[r2SCAN ΔSCF on r2SCAN+rVV10 geometries] clean (100) facet of the cubic polymorph of TaN (distorted structure), surface Ta atom (bonded to 5 N, and to C of the adsorbate; 2.6 Å below the adsorbate-free surface's top heavy atom) beside reacted CF (split into C (on N and Ta) and F (on Ta)), surface coverage 0.65 nm⁻² (remark: its lab check passed, but had no case like this; the thin slab distorts; the surface is metastable, as it has a lower form; the slab is probably too thin, so it may be 0.4 eV off; its calibration, in a metal, may not carry over; other products may be lower): core-level Ta 4f7/2 binding energy (from the Fermi level, calibrated to one measured line) = 23.43 eV
[PBEsol ΔSCF on r2SCAN+rVV10 geometries] adsorbate-free Ta (110) facet, surface Ta atom (bonded to 10 Ta, and to 2 C and Pt of the adsorbate; 0.1 Å above the adsorbate-free surface's top heavy atom; one of 2 alike) beside reacted Pt(MeCp)Me3 (split into C8H13Pt (on Ta) and CH3 (on Ta)), surface coverage 0.81 nm⁻² (remark: its lab check passed, but had no case like this; other products may be lower): core-level Ta 4f7/2 binding energy (from the Fermi level, calibrated to one measured line) = 22.14 eV, core-level Ta 4f7/2 binding-energy shift (relative to the substrate's own line) = 0.57 eV